Calculated properties

Al2Fe6N in No. 123
functional: HSE
net moment: 1.3 μB/atom